Formula	Space group	Case	Method	Remark	Result
isolated neutral Te–Bi atom pair	-	lowest electronic state found, the interaction energy over the bare nuclei's repulsion	scalar-relativistic r2SCAN	not checked against measurements	φ(r = 0.9 Å) 0.00876; φ(r = 1 Å) 0.00620; φ(r = 1.1 Å) 0.00439
barium magnesium germanide (BaMg$_{4}$Ge$_{3}$)	P4/mmm, No. 123	r2SCAN structure	DFT-PBEsol	-	⟨v$_{F}$⟩ 4.66 ×10⁵ m/s
dissociation of adsorbed AlH$_{2}$(N(CH$_{3}$)$_{3}$) into adsorbed AlH$_{2}$ and adsorbed N(CH$_{3}$)$_{3}$ on Al/Co-terminated CoAl(110)	-	-	optB88-vdW//rev-vdW-DF2	this method puts whole depositions too far uphill	energy change of the surface reaction, each species adsorbed on its own 0.15 eV
magnesium oxide (MgO)	Fm$\bar{3}$m, No. 225	Sc$_{Mg}$, in its lowest form at each charge	DD-r2SCAN	not checked against measurements	relaxation volume ΔV$_{rel}$ of the +1 charge state, Fermi energy at the valence band edge 4.7 Å³; relaxation volume in charge state +1 with the Fermi level at the conduction band minimum 15.0 Å³; rate of change of the formation energy with equibiaxial tensile strain in (001), charge +1, Fermi level at the top of the valence band -74 meV/%; formation energy strain slope, uniaxial tension ∥ [110], q = +1, E$_{F}$ − E$_{VBM}$ = 0 -35 meV/%